Q: What does r²SCAN give for Y2CuGe (space group P21/m)?
A: The mean Y Bader volume is 17.6 Å3, the mean Cu Bader volume is 23.9 Å3 and the mean Ge Bader volume is 30.4 Å3.

Task: estimate the r²SCAN result for Au3CuBa4 (space group Pmm2).
Answer: mean Ba Bader volume 31.3 Å3, mean Cu Bader volume 30.6 Å3 and mean Au Bader volume 37.4 Å3

Task: estimate the r²SCAN result for RuV2N (space group R3m).
Answer: mean V Bader volume 8.9 Å3, mean Ru Bader volume 17.5 Å3 and mean N Bader volume 9.2 Å3

Q: What does r2SCAN+rVV10 give for C7H9Cl3GaN (space group P-1)?
A: The mean N Bader volume is 12.9 Å3, the mean H Bader volume is 6.5 Å3, the mean Ga Bader volume is 10.6 Å3, the mean C Bader volume is 10.0 Å3 and the mean Cl Bader volume is 34.6 Å3.

Q: What does r²SCAN give for Cu2TiMg (space group P4/mmm)?
A: The mean Mg Bader volume is 6.0 Å3, the mean Ti Bader volume is 10.8 Å3 and the mean Cu Bader volume is 21.3 Å3.

Task: estimate the r²SCAN result for InCoFe2N (space group P4/mmm).
Answer: mean Fe Bader volume 10.9 Å3, mean Co Bader volume 11.2 Å3, mean In Bader volume 16.6 Å3 and mean N Bader volume 8.6 Å3

Task: estimate the r2SCAN+rVV10 result for NbTe2 (niobium(IV) telluride) (space group R3m).
Answer: mean Nb Bader volume 16.0 Å3 and mean Te Bader volume 33.4 Å3

Q: What does r²SCAN give for Cr4FeAgSe8 (space group F-43m)?
A: The mean Ag Bader volume is 22.0 Å3, the mean Fe Bader volume is 14.3 Å3, the mean Cr Bader volume is 10.8 Å3 and the mean Se Bader volume is 27.3 Å3.

Task: estimate the r²SCAN result for InTiPd2 (space group P4/mmm).
Answer: mean Pd Bader volume 19.6 Å3, mean Ti Bader volume 9.8 Å3 and mean In Bader volume 17.9 Å3

Q: What does r²SCAN give for Al2Ga4Sr (space group Immm)?
A: The mean Sr Bader volume is 18.6 Å3, the mean Ga Bader volume is 24.7 Å3 and the mean Al Bader volume is 13.9 Å3.

Q: What does r2SCAN+rVV10 give for PuO5N (space group Imm2)?
A: The mean Pu Bader volume is 16.2 Å3, the mean N Bader volume is 5.0 Å3 and the mean O Bader volume is 15.3 Å3.

Q: What does r2SCAN+rVV10 give for K2PaCl4F2 (space group C2/m)?
A: The mean K Bader volume is 21.4 Å3, the mean Pa Bader volume is 19.1 Å3, the mean Cl Bader volume is 32.1 Å3 and the mean F Bader volume is 17.1 Å3.